Simulation summary

gaseous CoI(CO), name: carbonyliodocobalt
functional: ωB97M-V//ωB97X-D3(BJ)
I 5p share of the orbital emptied by vertical ionization: 72 %
Co 3d share of the orbital emptied by vertical ionization: 20 %
root-mean-square radius of the orbital emptied by vertical ionization: 1.9 Å

gaseous SiHBr2I, name: dibromoiodosilane
functional: ωB97M-V//ωB97X-D3(BJ)
I 5p share of the orbital emptied by vertical ionization: 83 %
Br 4p share of the orbital emptied by vertical ionization: 16 %
root-mean-square radius of the orbital emptied by vertical ionization: 2.0 Å